| Crystal | Space group | Case | Theory | Remark | Result |
|---|---|---|---|---|---|
| gaseous HfEt | - | name: ethylhafnium | G0W0@ωB97X-D3(BJ)//ωB97X-D3(BJ) | not checked against measurements | ionization energy of occupied level 1, counted from the highest, degenerate levels grouped 6.1 eV; ionization energy of occupied level 2, counted from the highest, degenerate levels grouped 6.3 eV; ionization energy of occupied level 3, counted from the highest, degenerate levels grouped 7.0 eV; ionization energy of occupied level 4, counted from the highest, degenerate levels grouped 9.5 eV; ionization energy of occupied level 5, counted from the highest, degenerate levels grouped 12.6 eV; ionization energy of occupied level 6, counted from the highest, degenerate levels grouped 12.9 eV |
| gaseous Y(NCO)3 | - | name: tris(isocyanato)yttrium | ωB97X-D3(BJ) | - | Hirshfeld charge on Y 1.16 e; Hirshfeld charge on each isocyanato ligand -0.39 e |
| 2×1-reconstructed Si(100) with each dimer atom terminated by one H | - | reaction Si-H* + CoCp2 → Si-C5H5* + CoH(C5H5) (ligand's swap with surface hydrogen), periodic surface cell, 1.18 nm² | rev-vdW-DF2//r²SCAN+rVV10 | not checked against measurements | energy of adsorption before reaction, with negative values for bound states -0.56 eV; E(separated products) − E(separated reactants) 2.32 eV; overall reaction energy at the best site found, separated reactants to separated products 2.25 eV; reaction energy excluding product desorption (separated reactants to adsorbed products) 0.51 eV; desorption energy of the gaseous product 1.81 eV |
| m-zirconia | - | F–N defect pair (Fᵢ–N(O)), charge -1, spin 1/2, on the O site with 3 Zr at a mean 2.09 Å, about C1 symmetry, nucleus: O with 3 Zr at 2.05 to 2.11 Å, 2.45 Å from the atom with the most spin | hybrid DFT (HSE06) | this charge is never the stable one; the sign means little, as η is near 1 | ¹⁷O NQCC 0.66 MHz; quadrupolar asymmetry parameter ηQ 0.92 |
| a-In-Zn-O (cation ratio In:Zn = 1:2) | - | O atom (bonded to 2 In and 2 Zn; 3.83 Å from the defect) at interstitial H (charge +1; as a hydroxyl; nearest metals In at 2.5 Å, In at 2.5 Å, In at 2.6 Å, In at 2.7 Å and In at 3.5 Å) | DFT (r2SCAN) | such values missed their lab check; a learned potential made the glass; includes a lasting rearrangement of the glass; the sign means little, as η is near 1 | ¹⁷O quadrupole coupling constant (C_Q) 2.89 MHz; ηQ 0.92 |
| amorphous In-Ga oxide (In:Ga = 1:5) | - | O atom (bonded to 3 Ga; 3.16 Å from the defect) at an O vacancy with one H 3.2 Å away (charge -1; as H on metal; the missing O was bonded to 3 Ga; the metals nearest to the vacant site are Ga at 1.6 Å, In at 1.8 Å, Ga at 2.1 Å, Ga at 3.1 Å and Ga at 3.4 Å) | LAK on r²SCAN geometries | such values missed their lab check; a learned potential made the glass; metals trap two of the electrons, and in HSE06 such forms are almost never as stable as charge +1 | ¹⁷O quadrupole coupling constant (C_Q) 4.82 MHz |
| hydroxylated β-Ga₂O₃(010) (5.8 terminal OH/nm², 5.8 bridging OH/nm²) | - | surface O atom (bonded to H and Ga, and to Ga of the adsorbate; 0.3 Å below the adsorbate-free surface's top heavy atom) beside the adsorbed product of the step O-H* + GaEt3 → O-GaEt2* + C2H6, coverage 0.73 × 10¹⁴ cm⁻² | HSE06 ΔSCF on r²SCAN+rVV10 geometries | its lab check passed, but had no case like this; the product may have lower forms | O 1s BE (vs. E_vac of the adsorbate-free surface, one-point calibration to experiment) 537.42 eV; ΔEB(O 1s) relative to the substrate line 1.66 eV |
| gas-phase formation of SiF(OH)₃ and HF from SiF₂(OH)₂ and H₂O by protonolysis | - | - | ωB97X-D3(BJ) | - | S(TS) − S(separated reactants) at 298 K and 1 bar on the singlet spin surface -175.3 J/(mol K); ΔE_ZPE (singlet TS minus separated reactants) 7.7 kJ/mol |
| a-InGaZnO (In:Ga:Zn = 1:3:6) | - | O atom (bonded to 1 Ga and 2 Zn; to 1 Ga and 3 Zn without the defect; 3.24 Å from the defect) at an O vacancy (charge +2; the missing O was bonded to 4 Zn; nearest metals Zn at 2.4 Å, Zn at 2.8 Å, Zn at 3.0 Å, Zn at 3.1 Å and Ga at 3.6 Å) | DFT (r2SCAN) | not checked against measurements; a learned potential made the glass; includes a lasting rearrangement of the glass; without the cell's charged background, about 0.2 eV higher per unit of positive charge; with the core hole its sign may differ | initial-state O 1s core-level shift (CLS) from the mean O binding energy in the defect-free film 0.60 eV; defect-induced initial-state shift in the O 1s binding energy of the same atom -0.13 eV |
| solid Li(C17H35N4) (C17H35N4 has SMILES CCN(CC)CCN=C(C)C=C(C)[N-]CCN(CC)CC) | - | molecular solid crystallizing in P1̄, primitive cell containing 4 formula units | PBE0-D4//rev-vdW-DF2 | the same calculation in rev-vdW-DF2 missed its lab check on differences between like compounds | sublimation energy excluding zero-point and thermal contributions 111.0 kJ/mol; heat of sublimation at 298 K (approximated as static energy − 2RT) 106.0 kJ/mol; DFT-D4 dispersion term in the electronic sublimation energy 124.8 kJ/mol |
| (101) surface of α-cristobalite SiO₂ with 4.9 Q³ silanols/nm² | - | band of the Si-O stretch of OH bonded to Si (mixed with the motion of the slab's own bonds; 3 modes per cell) at the reacting site after the step Y-O-H* + HfCl4 → Y-O-HfCl3* + HCl (earlier: YCp3 binds at O-H and loses Cp as CpH, then H2O replaces the grafted group's Cp with OH, releasing CpH (twice)), supercell cross-section 1.6 nm² | rev-vdW-DF2 | not checked against measurements; one OH had gained or lost an atom beforehand, which the equation doesn't show; the product may have lower forms | IR intensity per cell with the field normal to the surface 250 km/mol |
| interstitial O near the interface of amorphous HfO2 on monolayer WS2 | - | 0.1 Å into the monolayer WS2 from interface 1, bonded to 1 S at charge 0, bonded to 1 H + 1 Hf at charge -2, Fermi level at the VBM of monolayer WS2, against O2 molecules | r²SCAN+rVV10 | one site in one model; not checked against measurements | defect formation energy in charge state 0 -0.81 eV |
| ordered Mg₀.₅Zn₀.₅O | Pmc2₁, orthorhombic | Bi dopant on a Zn site, ordered alloy | DD-RSH-CAM | a further charge may be stable | highest thermodynamically stable charge state 3 e; lowest value of q among the stable charge states 0.00 e |
| Zr_Cu in Cu(111) (site depth 2.1 Å) | - | - | BEEF-vdW on rescaled rev-vdW-DF2 geometries | the same calculation in rev-vdW-DF2 missed its lab check on pure metals | substitutional energy of Zr at the Cu site (μ_Zr and μ_Cu from the pure solids) 0.36 eV; ΔE_seg (this site minus the equivalent site at 4.1 Å depth) -0.09 eV |
| the aqueous cleavage of the Si-H bond of SiH(SiH3)(OH)-H (a cluster model of silicon) by OH⁻ | - | 3 further explicit waters, etchant at 1 mol/L, associative path | ωB97M-V/SMD//B3LYP-D4 | this method missed its lab check; the change with temperature is unreliable | maximum Gibbs energy rise from the reactants or any minimum to a later transition state at 80 °C 53.2 kJ/mol; log₁₀(k_TST/s⁻¹) per bond (80 °C, [etchant] = 1 M) 5.0 |
| a-InGaZnO (In:Ga:Zn = 3:1:1) | - | O atom (bonded to 3 In and 1 Zn; 2.76 Å from the defect) at an O vacancy holding one H (charge +1; as H on metal; the missing O was bonded to 2 In, 1 Ga and 1 Zn; nearest metals Ga at 1.7 Å, In at 2.2 Å, In at 2.3 Å, Zn at 2.7 Å and Ga at 3.2 Å) | DFT (r2SCAN) | not checked against measurements; a learned potential made the glass; includes a lasting rearrangement of the glass; without the cell's charged background, about 0.2 eV higher per unit of positive charge; with the core hole its sign may differ | initial-state O 1s core-level shift (CLS) from the mean O binding energy in the defect-free film 0.52 eV; defect-induced initial-state shift in the O 1s binding energy of the same atom 0.11 eV |
| gaseous BEt | - | name: ethylboron | binary-encounter-Bethe (BEB) theory on G0W0 levels//ωB97X-D3(BJ) | this method missed its lab check | total electron-impact ionization cross section at the peak 8.15 Å² |
| a-InGaZnO₄ at a low density of 4.75 g/cm³ | - | metal atom (of those within 4 Å) whose 1s level changes most at an O vacancy (charge +2) | HSE06 on r²SCAN geometries | such values missed their lab check; a learned potential made the glass; some sites include a lasting rearrangement of the glass | absolute ⁶⁷Zn C_Q (mean of 14 sites where that metal is Zn) 46.4 MHz; minimum absolute nuclear quadrupole coupling constant C_Q of zinc-67 among 14 sites where that atom is zinc 15.3 MHz; maximum magnitude of the ⁶⁷Zn quadrupolar coupling constant C_Q over 14 sites where that atom is Zn 58.3 MHz; 1σ scatter of absolute ⁶⁷Zn C_Q values over 14 sites occupied by Zn 13.3 MHz; magnitude of the ⁶⁷Zn quadrupole coupling constant C_Q (e²qQ/h), mean of 10 sites bonded to 3 O 53.4 MHz; magnitude of the ⁶⁷Zn quadrupole coupling constant C_Q (e²qQ/h), mean of 4 sites bonded to 4 O 28.8 MHz |
| TS1 for Ga-N cleavage of Ga(OH)₂(H₂O)-NHGa(OH)₂(H₂O) (GaN cluster model) by aqueous F⁻ | - | 3 further explicit waters, etchant at 1 mol/L, a path on which the metal first binds the new group; at this point: Ga-F forms | B3LYP-D4/C-PCM | - | absolute value of the imaginary frequency 100 1/cm |
| otherwise hydrogen-covered germanium (001)-(2×1) surface | - | reaction PH2* + H* → PH* + H2(g) (elimination from an adsorbed fragment; the group's H leaves with the other site's H) at the two atoms of one dimer (Ge-PH2 and Ge-H), periodic surface cell, 2.56 nm² | transition-state theory on HSE06-D3(BJ)//r²SCAN+rVV10 | not checked against measurements | log10 of the rate constant in s⁻¹ at 300 °C -4.2; log10 of the rate constant in s⁻¹ at 400 °C -1.5; log10 of the rate constant in s⁻¹ at 500 °C 0.6 |
| wurtzite AlN | P63mc | Tc on Al's site, charge -1, spin 5/2, about C3v symmetry, nucleus: N with 3 Al at 1.83 to 1.84 Å and 1 Tc at 2.15 Å, 2.15 Å from the atom with the most spin, mean of 3 alike | r²SCAN on HSE06 geometries | in a test radical the isotropic part was over 25% off the all-electron value | ¹⁴N isotropic hyperfine coupling constant 3.66 MHz; ¹⁴N anisotropic hyperfine constant b (A∥ = a + 2b) -0.16 MHz |
| gas-phase abstraction Ti(N(CH3)2)2Cl2 + NH2 → Ti(CH3NCH2)(N(CH3)2)Cl2 + NH3 | - | - | ωB97X-D3(BJ) | - | C–H interatomic distance for the bond that reacts in the first reactant 1.11 angstrom; C–H Mayer bond order in the first reactant (reacting bond) 0.95; net charge on the Ti atom in reactant 1 by Hirshfeld partitioning 0.45 e; Hirshfeld charge of the reaction-site C atom in the first reactant -0.05 e |
| bare amorphous HfO₂ | - | recoil ejection of O from the surface, outward normal impulse on the oxygen atom, bound to the surface via 3 hafnium neighbors and recessed 1.21 Å from the highest atom, recoil energy 11.13 eV, one trajectory in a 1.19 nm² cell at 0 K | r²SCAN molecular dynamics | a learned potential made the glass | pull-back force on O at 59.83 fs 0.59 eV/Å; pull-back force on O at 77.35 fs 0.37 eV/Å |
| reaction Al(N(CH3)2)2(iPr-amd)* → Al(N(CH3)2)2* + iPr-amd* on Al/Cu-terminated θ-CuAl2(101) | - | iPr-amd: N,N'-diisopropylacetamidinate | RPBE//rev-vdW-DF2 | the surface itself rearranges; DFT didn't follow the whole path; the reactant is unbound in this method, so this means little | forward barrier Ea,fwd, referenced to the adsorbed reactant 1.55 eV |
| Mg,Mo co-doped antipolar orthorhombic Pbca ZrO₂ with 3.12% Mg and 3.12% Mo on the cation sites | - | zero stress, one Zr₃₀MgMoO₆₄ special quasirandom structure (SQS) | DFT (r2SCAN) | not checked against measurements | smallest of the three pseudocubic lattice parameters 5.036 angstrom; intermediate pseudo-cubic cell parameter 5.092 angstrom; length of the longest pseudocubic cell edge 5.257 angstrom |
| amorphous Al2O3 with 7.2 OH per nm² | - | band of the O-H stretch of hydrogen-bonded OH bonded to three Al (one mode per cell) at the reacting site before the step O-H* + HfCl4 → O-HfCl3* + HCl, 1.1 nm² cell | DFT (PBEsol) | such values missed their lab check in r2SCAN+rVV10; one small patch, and a learned potential made the glass; other bonds also changed, which the equation doesn't show | harmonic frequency 1608 1/cm |
| initial complex formed between TaBr₅ and GeH₂ in the gas phase en route to the insertion product Ta(GeH₂Br)Br₄ | - | multiplicity: singlet | PW6B95-D3(BJ)//ωB97X-D3(BJ) | not checked against measurements | H − H(separated reactants) at 298 K -127.4 kJ/mol |
| galena (lead sulfide) | - | Si dopant on a Pb site, chemical potentials referenced to the elemental phases | hybrid DFT (HSE06) | not checked against measurements | defect formation energy at mid-gap 0.49 eV; favored charge state for the Fermi level at the gap center 2 e; defect formation energy ΔHD,q (q = +2, EF = EV) -0.31 eV |
| O vacancy with added NH near the interface of SiO2 on Si0.5Ge0.5(001) strained to Si | - | 0.3 Å from interface 1 on the Si₀.₅Ge₀.₅ side | DFT (r2SCAN) | one site in one model; this method missed its lab check | N–H bond length in charge state 0 1.016 angstrom; ν̃_harm(N-H), charge state 0 3501 1/cm; anharmonic nitrogen-hydrogen stretching wavenumber, charge 0 3358 1/cm; harmonic ν̃(N–D) for defect charge 0 2558 1/cm; anharmonic N-D stretch wavenumber at charge state 0 2481 1/cm |
| pristine W(110) | - | surface W atom (bonded to 10 W, and to Cl and Ta of the adsorbate; 0.1 Å above the adsorbate-free surface's top heavy atom; one of 2 alike) beside intact adsorbed TaCl5, coverage 0.88 × 10¹⁴ cm⁻² | r²SCAN+rVV10 | partly dissociated, with a bond stretched by over 18%; at best metastable, as a reacted form is lower | min. W-W bond distance 2.73 angstrom; maximum bond distance r_max(W–W) 3.19 angstrom; d(W–Cl_ads) 2.57 angstrom; d(W–Ta_ads) 3.20 angstrom |
| aqueous-phase Si-N cleavage by HF + H₃PO₄ in Si(NH₂)₃-NH₂ (SiN cluster model) | - | reactants plus 3 explicit H2O, preformed etchant complex conc. 1 M, associative mechanism | ωB97M-V/SMD//B3LYP-D4 | this method missed its lab check; another of the molecules may react from a side branch more easily; ωB97M-V's Si-N barriers are far below those from measured etch rates | Gibbs energy of activation at 25 °C taken as the largest increase from the reactants or any preceding minimum on or off the reaction path 40.2 kJ/mol; log10 of the pseudo-first-order Eyring rate constant per bond in s⁻¹ at 25 °C and 1 mol/L preassociated etchant 5.8 |
| gas-phase dissociative ionization e⁻ + W(CO)4(py) → W(CO)3(py) + CO⁺ + 2 e⁻ | - | py: pyridine | r²SCAN-D4//ωB97X-D3(BJ) | not checked against measurements | thermochemical threshold at 0 K 15.84 eV |